First-principles data

At the LAK on r²SCAN geometries level, an O atom (bonded to 2 In and 1 Ga; to 3 In and 1 Ga without the defect; 1.72 Å from the defect) at interstitial H (charge -1; as a hydroxyl; nearest metals Ga at 2.3 Å, In at 2.4 Å, In at 2.5 Å, In at 2.7 Å and In at 2.8 Å) in amorphous In-Ga-O with In:Ga = 2:1 (remark: such values missed their lab check; a learned potential made the glass; it may ionize in a larger cell; metals trap two of the electrons, and in HSE06 such forms are almost never as stable as charge +1) shows a ¹⁷O quadrupolar coupling constant C_Q of 5.03 MHz.
According to HSE06 on r²SCAN+rVV10 geometries, ZrO2 (polar orthorhombic, Pca2_1) with Mg on 3.12% of cation sites and O-site vacancies of which 1.56% of O sites are compensating and 1.56% uncompensated (0 GPa, one Zr31MgO62 quasirandom supercell, lowest of the unconstrained ferroelectric switching paths found, 32 formula units) has a computed electronic band gap (at the transition state) of 2.33 eV.